Calculated properties

An O atom (in C2CoNO3; bonded to C; one of 2 alike) of the adsorbed product of the step Co(CO)3(NO) → Co(CO)2(NO)* + CO on hydroxylated α-cristobalite SiO2(101) (single silanols, 4.9 OH/nm²) (θ = 0.61 nm⁻²) was studied in r2SCAN+rVV10 (remark: the product may have lower forms), where its oxygen–carbon bond length equals 1.14 Å and its height above the topmost non-hydrogen atom of the adsorbate-free surface equals 3.7 Å.